First-principles data

We ran HSE06-D3(BJ)//r2SCAN+rVV10 on the etch step *In + *OH + HI(g) → *In-I + H2O(g) (HI turning OH into H2O, with its I going to In) on OH-covered amorphous InGaZnO4 (6.9 nm⁻²) (1.16 nm² cell) (remark: not checked against measurements; a better way to the gas may need less; no saddle was found; one patch of a glass that a learned potential made; the barrier from the intact adsorbed state is unknown; the surface is metastable, as it has a lower form) and found that its overall activation energy with desorption included, taken as the largest climb from any state to a later one is 0.46 eV.
We ran r2SCAN+rVV10 on a surface F atom (bonded to Si, and to Al of the adsorbate; 0.1 Å below the adsorbate-free surface's top heavy atom) beside reacted AlMe2(OiPr) (split into C4H10AlFO (with F from the slab, on F) and CH3 (on Si)) on β-Si3N4(0001) with 6.0 F and 6.0 NH per nm² (coverage 0.67 per nm²) (remark: other products may be lower) and found that its internuclear distance of the fluorine-silicon bond is 1.66 angstrom and its length of the F-Al bond to the adsorbed species is 1.89 angstrom.
When a free-standing (001) film of 6 cation layers cut from polar orthorhombic (Pca21) ZrO2 (polar axis c, 1×2 cell, with 3 × (OH⁻ added on the positive face and H⁺ added on the negative face) per 53 Å² cell) is calculated with r2SCAN+rVV10 (remark: not checked against measurements), the mean cation q_Bader (cation layer 1 from the +P face) is 2.65 e, the mean cation q_Bader (cation layer 2 from the +P face) is 2.68 e, the mean cation q_Bader (cation layer 3 from the +P face) is 2.68 e, the mean cation q_Bader (cation layer 4 from the +P face) is 2.67 e, the mean cation q_Bader (cation layer 5 from the +P face) is 2.67 e and the mean cation q_Bader (cation layer 6 from the +P face) is 2.64 e.
When NH3 adsorbed on Al3Sc(111) exposing both Al and Sc atoms is calculated with RPBE//rev-vdW-DF2 (remark: the same calculation in rev-vdW-DF2 missed its lab check), the adsorption energy, with more negative values meaning stronger binding is -0.65 eV.